First-principles data

| Compound | Symmetry | Case | Method | Average volume per atom [Å3/atom] |
|---|---|---|---|---|
| PdCu$_{4}$Sb | F$\bar{4}$3m | external pressure of 4 GPa | OFR2 | 13 |
| K2BaPtO4 | I-4m2 | - | OFR2 | 17 |
| Zn2SnO4 | I-42m | - | SevenNet-0+D3(BJ) (machine-learned potential) | 15 |
| TiPtS2Se2 | P-3m1 | - | HSE06+D3(BJ) | 19 |